Calculated properties

Within RPBE//rev-vdW-DF2, the reaction CCHCHCCHC(C)O* → CCHCHCCHCO* + C* on Rh(211) is found to have an E_a from the adsorbed reactant of 0.82 eV.
Within rev-vdW-DF2, the splitting of surface-bound OH into adsorbed hydrogen and oxygen atoms on Al/Rh-terminated RhAl(110) (remark: this method missed its lab check) is found to have an E_a from the adsorbed reactant of 0.84 eV.
the reaction CH4* → CH3* + H* on Al-terminated RuAl(100) precovered with 7.4 CH3 per nm² (slab area 1.07 × 10⁻¹⁴ cm² per cell) was studied in r²SCAN+rVV10//rev-vdW-DF2 (remark: the same calculation in rev-vdW-DF2 missed its lab check on clean surfaces' barriers; the layer rearranges into a higher form than its reference, and a lower one may exist), where its E_a from the adsorbed reactant equals 1.73 eV, its reverse barrier referenced to the products adsorbed separately equals 1.13 eV, its transition-state energy relative to the gas-phase reactant equals 1.61 eV and its ΔE_TS relative to the clean surface (gas-phase reference for both) equals 0.21 eV.
Within RPBE//rev-vdW-DF2, the reaction cyclo[C(CH3)N(CH3)SiN(CH3)]* → SiN(C(CH3)(NCH3))(CH3)* on Ru(10-11) is found to have an E_a from the adsorbed reactant of 0.16 eV.
dissociation of adsorbed CH3CH into CH3C* and H* on Si-terminated Mo5Si3(110) was studied in RPBE//rev-vdW-DF2, where its E_a from the adsorbed reactant equals 0.62 eV.
the reaction SiCH3* → CH3* + Si* on Si-terminated TiSi(210) (axes b < c < a) was studied in optB88-vdW//rev-vdW-DF2 (remark: the same calculation in rev-vdW-DF2 missed its lab check), where its E_a from the adsorbed reactant equals 0.95 eV.
the decomposition CH3CH2CH2C* → CH3CH2CHC* + H* over Al-terminated γ-TiAl(110) was studied in rev-vdW-DF2 (remark: this method missed its lab check), where its E_a from the adsorbed reactant equals 0.87 eV.
the surface reaction SiFCH3_ads → CH3_ads + SiF_ads on NbSi2(10-12), Si termination was studied in rev-vdW-DF2 (remark: this method missed its lab check), where its E_a from the adsorbed reactant equals 0.83 eV.
Within r²SCAN+rVV10//rev-vdW-DF2, CH_ad → C_ad + H_ad on Al/Co-terminated CoAl(110) (remark: the same calculation in rev-vdW-DF2 missed its lab check; the slab's lower magnetic state isn't used) is found to have an E_a from the adsorbed reactant of 0.85 eV.
the reaction H2* → 2 H* on Mo(110) precovered with 2.3 PhEt per nm² (1.75 nm² cell, PhEt: ethylbenzene) was studied in r²SCAN+rVV10//rev-vdW-DF2 (remark: the same calculation in rev-vdW-DF2 missed its lab check on clean surfaces' barriers; it may split as it lands), where its E_a from the adsorbed reactant equals 0.11 eV.
the reaction C2H6* → C2H5* + H* on N/Ti-terminated TiN(100) was studied in optB88-vdW//rev-vdW-DF2 (remark: the same calculation in rev-vdW-DF2 missed its lab check), where its E_a from the adsorbed reactant equals 1.51 eV and its transition-state energy relative to the gas-phase reactant equals 1.18 eV.
decomposition of adsorbed CNH2 to adsorbed NH2 and adsorbed atomic carbon on the Co(0001) surface was studied in RPBE//rev-vdW-DF2, where its E_a from the adsorbed reactant equals 1.82 eV.